According to r2SCAN+rVV10, an arsenic dopant on a selenium site in palladium diselenide (Pbca) (1-in-16 replacement) has a lattice parameter along the a axis of 6.195 Å, a cell parameter along the b axis of 6.195 Å, a lattice parameter c of 6.195 Å, a ⟨d⟩ from the doped site to its 4 NNs of 2.506 Å and a ΔV_atom/V_atom of -0.466 %.
At the HSE06@PBE level, a sheet of ZrPtS2Se2 (Pm) (1 monolayer) (remark: doubtful) shows a CBM depth below vacuum of 5.06 eV.
According to PBEsol, Mg2HfTiO6 (P4/mmm) has an electron band mass of 0.27 mₑ.
According to r2SCAN, a boron dopant on a carbon site in stage-1 LiC6 (x_B = 8.33%) has a density of states within about 0.4 eV of the Fermi energy of 0.109 states/eV per atom.
At the PBE level, the (11-20) facet of NaMoO2 (R-3m) (4.2 Å thin film) shows a density of states within about 0.2 eV of the Fermi energy of 0.596 states/eV per atom.
According to r2SCAN, the (110) facet of cubic aluminum nitride (F-43m) (7.7 Å thin film) has an average nearest-neighbor distance of 1.836 Å, a film thickness t from the outermost nuclear positions of 6.142 Å and a shortest interatomic distance of 1.779 Å.
At the PBEsol level, the (100) surface of IrCo6 (C2/m) (12.4 Å film) shows an average nearest-neighbor distance of 2.420 Å, a film thickness t from the outermost nuclear positions of 11.64 Å and a shortest interatomic distance of 2.352 Å.
According to PBEsol, Cu2GeSe3 (Cc) has a shortest interatomic distance of 2.371 Å.
According to HSE06@PBE, the (001) facet of cubic zirconium oxysulfide (11.4 Å thin film) has an ionisation energy of 5.42 eV.
According to PBE+D3(BJ), InGaSe2 (P6_3mc) has an E_form of -0.49 eV/atom.
According to PBE, the (100) facet of GeSiO4 (Pmn2_1) (8.4 Å thin film) has an ionisation energy of 6.86 eV.
According to PBE, a neutral cadmium antisite on the magnesium site (site 1 of 3) in Mg6CdZnO8 (P4/mmm) (32-atom supercell, elemental reference states) has a defect formation energy of 3.82 eV.
According to PBE, Se substituting for S in BaNa2S2 (P-3m1) (1 in 12) (remark: doubtful: it includes the strain energy of another functional's geometry) has a substitution energy E_sub of 0.11 eV.
At the PBE level, MnAs2O6 (P-31m) shows a calculated electronic band gap of 0.35 eV.
According to LDA, Al2CS (P3m1) (remark: doubtful: it includes the strain energy of another functional's geometry) has an E_form of -0.50 eV/atom.
At the PET-OMat-S (machine-learned potential) level, Ti2Co4AgAl (Cmmm) shows an incompressibility of 158 GPa.